Simulation summary

## monoclinic Cr2Mg2O7 in C2/m, (110) surface plane, 14.8 Å thick
r2SCAN+rVV10 results
surface energy σ: 0.77 J m-2

## trigonal GaGeInTe3 in P3m1, Zn substitutional on Ga (ZnGa), 1 in every 4 substituted
PET-OMAD-S (machine-learned potential) results
substitution energy: 0.07 eV

## SrLa3Zn2 in P4/mmm, Cu substituting for Zn, 1 in 8
HSE06 results
remark: doubtful
total magnetic moment per cell: 2.678 μ_B

## Hf4VN4 in I4/m, (110) surface, 9.8 Å film
PET-OMat-S (machine-learned potential) results
surface energy σ: 2.34 J m-2

## hexagonal IrLi2Si3 in P63/mmc
HSE06 results
mean density of states in a window of roughly ±0.4 eV centred on EF: 0.230 states/eV per atom

## triclinic BBr3Cl2Sc4 in P-1, S substitutional on Br (SBr) (site 1 of 2), 1 in every 9 substituted
PBEsol results
substitution energy: 0.00 eV

## rhombohedral Na3O3SV in R3c, Cl substitutional on S (Cl_{S}), 1 in every 4 substituted
CAM-B3LYP results
remark: doubtful
calculated largest energy gap near the Fermi level: 5.457 eV

## orthorhombic Al8Co3Cu4Rh in Imm2
r2SCAN results
formation energy per atom: -0.47 eV per atom

## trigonal AlCNSi in P3m1
HSE06 results
calculated largest energy gap near the Fermi level: 4.416 eV
calculated energy gap between occupied and unoccupied states: 4.416 eV

## tetragonal Ca3MgO4 in P4/mmm
HSE06 results
calculated largest energy gap near the Fermi level: 5.482 eV
calculated energy gap between occupied and unoccupied states: 5.482 eV

## MnAu4Ag in P4/mmm, (101) surface, 9.4 Å film
HSEsol results
remark: not the ground state
net magnetization: 0.78 Bohr magnetons per atom

## 2H-Te2W, freestanding sheet, 2L
LDA results
EA: 3.90 eV